Calculated properties

formula & case & method & remark & result \\
\hline
FCC Al symmetric tilt grain boundary (Σ33, rotation axis [11̄0], GB plane (554)) & - & r2SCAN & not checked against measurements & W_sep (to plain, relaxed crystal faces) 1.52 J m-2; perfect-crystal cleavage energy for the planes of the boundary 1.97 J m-2 \\
dissociative electron capture by gaseous HfClBr₂ to give HfClBr + Br⁻ & - & r²SCAN-D4//ωB97X-D3(BJ) & not checked against measurements & 0 K thermochemical threshold energy 1.42 eV \\
amorphous InGaZnO4 with 6.9 OH per nm² & reaction O-AlMe2* + H2O → O-AlMe(OH)* + CH4 (co-reactant's ligand exchange; following O-H* + AlMe3 → O-AlMe2* + CH4; the grafted Al is bonded to one O and one OH of the surface), 1.16 nm² cell & transition-state theory on ωB97M-V//r²SCAN+rVV10 & r2SCAN+rVV10 missed its lab check on barriers; one patch of a glass that a learned potential made; other bonds change too; the barrier may be largely the molecule's release from another site & log10 k (s⁻¹) for barrier crossing from the adsorbed state, 300 °C 4.6; log10 k (s⁻¹) for barrier crossing from the adsorbed state, 400 °C 5.8 \\
aqueous-phase Si–O bond scission by HF + H₃O⁺ in the SiO₂ model cluster SiF₃-OSi(OH)₂F & microsolvated by 3 additional H2O, c(preassociated etchant) = 1 mol/L, associative path & ωB97M-V/C-PCM//B3LYP-D4 & this method missed its lab check; the change with temperature is unreliable & log10 of the Eyring rate constant per bond (s⁻¹) at 80 °C and 1 M preassociated etchant 1.7 \\
C₂H₆ adsorbed on silanol-terminated α-quartz SiO₂(0001), 9.7 geminal Si–OH nm⁻² & undissociated, 0.70 molecules/nm² & RPBE-D3//r²SCAN+rVV10 & the same calculation in r2SCAN+rVV10 missed its lab check & adsorption energy (negative if bound) -0.20 eV \\
β-Si₃N₄(0001) functionalized with NH₂ at 6.0/nm² and NH at 6.0/nm² & band of the rock of CH3 bonded to N (the highest in wavenumber of 3 such; 3 modes per cell) at the reacting site after the step N-H* + Hf(NMe2)4 → N-Hf(NMe2)3* + HNMe2, in-plane cell area of 1.5 nm² & PBEsol & not checked against measurements; the product may have lower forms & IR intensity per cell from the dynamic dipole normal to the surface 13 km/mol \\
the gas-phase dissociative ionization e⁻ + H2S → SH⁺ + H + 2 e⁻ & - & PBE0-D3(BJ)//ωB97X-D3(BJ) & not checked against measurements & 0 K thermochemical threshold energy 14.11 eV \\
RuO₃ adsorbed on the Ru(101̄5) surface & - & detailed balance with unit sticking on r²SCAN+rVV10//rev-vdW-DF2 & the same calculation in rev-vdW-DF2 missed its lab check on binding energies & log10 of the rate constant for desorption in s⁻¹ at 200 °C -55.7; log10 of the rate constant for desorption in s⁻¹ at 300 °C -42.8; log10 of the rate constant for desorption in s⁻¹ at 400 °C -33.8 \\